{"formula": "rhombohedral Sc4RhPd2Au intermetallic", "sg": "R-3m", "case": "Vac_Rh^0 defect, 32-atom cell", "xc": "r2SCAN", "average nearest-neighbor outward relaxation at the defect site [Å]": -0.005, "maximum change in position of a host atom [Å]": 0.050}
{"formula": "cubic Ta7Ir intermetallic", "sg": "Pm-3", "case": "Vac_Ta^0 defect (12-fold site), 32-atom cell", "xc": "r2SCAN", "average nearest-neighbor outward relaxation at the defect site [Å]": 0.012, "maximum change in position of a host atom [Å]": 0.030}
{"formula": "hexagonal CaLaPt2Ni6B2", "sg": "P6/mmm", "case": "Vac_B^0 defect, 36-atom cell", "xc": "r2SCAN", "average nearest-neighbor outward relaxation at the defect site [Å]": -0.006, "maximum change in position of a host atom [Å]": 0.104}
{"formula": "tetragonal Fe8Al intermetallic", "sg": "I4/mmm", "case": "Al_Fe^0 defect (next to 2 Al and 12 Fe), 27-atom cell", "xc": "r2SCAN", "average nearest-neighbor outward relaxation at the defect site [Å]": 0.007, "maximum change in position of a host atom [Å]": 0.062}
{"formula": "hexagonal SrMg6Zn4 intermetallic", "sg": "P-6m2", "case": "Vac_Zn^0 defect (8-fold site), 33-atom cell", "xc": "r2SCAN", "average nearest-neighbor outward relaxation at the defect site [Å]": -0.010, "maximum change in position of a host atom [Å]": 0.107}
{"formula": "rhombohedral Cd5Zn3Se6Te2", "sg": "R3m", "case": "Vac_Se^0 defect (site 6 of 6), 48-atom cell", "xc": "HSE06", "average nearest-neighbor outward relaxation at the defect site [Å]": 0.055, "maximum change in position of a host atom [Å]": 0.884}
{"formula": "orthorhombic ordered Sc0.875In0.125N", "sg": "Pmmm", "case": "Vac_N^0 defect (site 2 of 5), 32-atom cell", "xc": "r2SCAN", "average nearest-neighbor outward relaxation at the defect site [Å]": 0.092, "maximum change in position of a host atom [Å]": 0.102}
{"formula": "monoclinic Sr3Ga3Al2 intermetallic", "sg": "P21/m", "case": "Vac_Sr^0 defect (15-fold site), 32-atom cell", "xc": "PBEsol", "average nearest-neighbor outward relaxation at the defect site [Å]": -0.051, "maximum change in position of a host atom [Å]": 1.527}
{"formula": "trigonal Hf5TiC3N3", "sg": "P3m1", "case": "Vac_N^0 defect (site 3 of 3), 36-atom cell", "xc": "r2SCAN", "average nearest-neighbor outward relaxation at the defect site [Å]": 0.058, "maximum change in position of a host atom [Å]": 0.078}
{"formula": "tetragonal LaCu2Sb2S2O4", "sg": "I4/mmm", "case": "Vac_Cu^0 defect, 44-atom cell", "xc": "r²SCAN+D3(BJ)", "average nearest-neighbor outward relaxation at the defect site [Å]": 0.061, "maximum change in position of a host atom [Å]": 0.154}
{"formula": "orthorhombic lithium zinc orthogermanate", "sg": "Pmn21", "case": "Vac_Ge^0 defect, 32-atom cell", "xc": "r2SCAN", "average nearest-neighbor outward relaxation at the defect site [Å]": 0.327, "maximum change in position of a host atom [Å]": 0.371}
{"formula": "monoclinic TiPt2CuAl2 intermetallic", "sg": "P2/m", "case": "Vac_Al^0 defect (next to 2 Al, 2 Cu, 4 Pt and 2 Ti), 36-atom cell", "xc": "r2SCAN", "average nearest-neighbor outward relaxation at the defect site [Å]": -0.040, "maximum change in position of a host atom [Å]": 0.247}
{"formula": "Ge6TeSe5", "sg": "Cm", "case": "neutral Se vacancy (site 3 of 3), 36-atom cell", "xc": "r2SCAN", "average nearest-neighbor outward relaxation at the defect site [Å]": -0.178, "maximum change in position of a host atom [Å]": 0.648}
{"formula": "tetragonal strontium calcium chromium oxide SrCaCr2O8", "sg": "I-4m2", "case": "Vac_O^0 defect (site 1 of 2), 36-atom cell", "xc": "HSE06", "average nearest-neighbor outward relaxation at the defect site [Å]": 1.040, "maximum change in position of a host atom [Å]": 1.041}
{"formula": "rhombohedral CsBiSTe", "sg": "R3m", "case": "Vac_Cs^0 defect, 28-atom cell", "xc": "r2SCAN", "average nearest-neighbor outward relaxation at the defect site [Å]": 0.049, "maximum change in position of a host atom [Å]": 0.135}
{"formula": "NpAs2", "sg": "P4/nmm", "case": "neutral As vacancy (5-fold site), 24-atom cell", "xc": "PBEsol", "average nearest-neighbor outward relaxation at the defect site [Å]": 0.013, "maximum change in position of a host atom [Å]": 0.096}
{"formula": "Rb2TeSe2", "sg": "Cc", "case": "neutral Rb vacancy (7-fold site), 30-atom cell", "xc": "r2SCAN", "average nearest-neighbor outward relaxation at the defect site [Å]": 0.081, "maximum change in position of a host atom [Å]": 0.293}
{"formula": "hexagonal LaMn2Rh3 intermetallic", "sg": "P6/mmm", "case": "La_Mn^0 defect, 36-atom cell", "xc": "r2SCAN", "average nearest-neighbor outward relaxation at the defect site [Å]": 0.088, "maximum change in position of a host atom [Å]": 0.122}
{"formula": "tetragonal calcium yttrium silicide CaY3Si8", "sg": "P-4m2", "case": "Vac_Si^0 defect (site 2 of 4), 48-atom cell", "xc": "r2SCAN", "average nearest-neighbor outward relaxation at the defect site [Å]": -0.185, "maximum change in position of a host atom [Å]": 0.190}
{"formula": "monoclinic tantalum ruthenium silicide Ta2RuSi2", "sg": "C2/m", "case": "Vac_Si^0 defect, 30-atom cell", "xc": "r2SCAN", "average nearest-neighbor outward relaxation at the defect site [Å]": -0.084, "maximum change in position of a host atom [Å]": 0.268}
{"formula": "triclinic SnGe4Si", "sg": "P1", "case": "Vac_Sn^0 defect (next to 4 Ge), 24-atom cell", "xc": "r2SCAN", "average nearest-neighbor outward relaxation at the defect site [Å]": -0.170, "maximum change in position of a host atom [Å]": 0.434}
{"formula": "tetragonal cadmium mercury zinc sulfide Cd2HgZnS4", "sg": "P-4m2", "case": "Vac_Zn^0 defect, 32-atom cell", "xc": "r2SCAN", "average nearest-neighbor outward relaxation at the defect site [Å]": -0.006, "maximum change in position of a host atom [Å]": 0.075}
{"formula": "trigonal ScNiAl intermetallic", "sg": "P31m", "case": "Vac_Ni^0 defect (9-fold site), 27-atom cell", "xc": "r2SCAN", "average nearest-neighbor outward relaxation at the defect site [Å]": 0.038, "maximum change in position of a host atom [Å]": 0.115}
{"formula": "tetragonal LaAgIn5 intermetallic", "sg": "P4/mmm", "case": "Vac_In^0 defect (11-fold site), 28-atom cell", "xc": "r2SCAN", "average nearest-neighbor outward relaxation at the defect site [Å]": -0.061, "maximum change in position of a host atom [Å]": 0.170}
{"formula": "orthorhombic ordered Sn0.125Ge0.125Si0.75", "sg": "Pmm2", "case": "Vac_Si^0 defect (site 3 of 6), 32-atom cell", "xc": "r2SCAN", "average nearest-neighbor outward relaxation at the defect site [Å]": -0.436, "maximum change in position of a host atom [Å]": 1.977}
{"formula": "trigonal tin germanide SnGe5", "sg": "P-3m1", "case": "Vac_Sn^0 defect, 36-atom cell", "xc": "r2SCAN", "average nearest-neighbor outward relaxation at the defect site [Å]": -0.492, "maximum change in position of a host atom [Å]": 0.556}
{"formula": "monoclinic Ga3Al4BN8", "sg": "Cm", "case": "Vac_N^0 defect (site 2 of 6), 48-atom cell", "xc": "HSE06", "average nearest-neighbor outward relaxation at the defect site [Å]": 0.523, "maximum change in position of a host atom [Å]": 0.523}
{"formula": "rhombohedral barium thallium chromium oxide BaTl2Cr2O8", "sg": "R-3m", "case": "Vac_Cr^0 defect, 26-atom cell", "xc": "r2SCAN", "average nearest-neighbor outward relaxation at the defect site [Å]": -0.564, "maximum change in position of a host atom [Å]": 1.491}
{"formula": "monoclinic SnGeSSe", "sg": "Pm", "case": "Vac_S^0 defect (site 4 of 4), 32-atom cell", "xc": "rev-vdW-DF2", "average nearest-neighbor outward relaxation at the defect site [Å]": 0.159, "maximum change in position of a host atom [Å]": 0.904}
{"formula": "tetragonal ordered Ge0.125Si0.875", "sg": "P-4m2", "case": "Ge_Si^0 defect (site 1 of 4), 64-atom cell", "xc": "r2SCAN", "average nearest-neighbor outward relaxation at the defect site [Å]": 0.034, "maximum change in position of a host atom [Å]": 0.034}
{"formula": "tetragonal strontium palladium silicide SrPd4Si2", "sg": "P42/mnm", "case": "Vac_Pd^0 defect, 28-atom cell", "xc": "r2SCAN", "average nearest-neighbor outward relaxation at the defect site [Å]": -0.010, "maximum change in position of a host atom [Å]": 0.256}
{"formula": "BaYMnS₄ (barium yttrium manganese sulfide)", "sg": "P2₁/m", "case": "neutral antisite yttrium on the manganese sublattice, 28 atoms per supercell", "xc": "r2SCAN", "average nearest-neighbor outward relaxation at the defect site [Å]": 0.249, "maximum change in position of a host atom [Å]": 0.918}